{"compound": "ordered PbS0.5Te0.5", "system": "2D sheet", "method": "HSE06@PBE", "remark": "doubtful", "ionization potential [eV]": 4.43}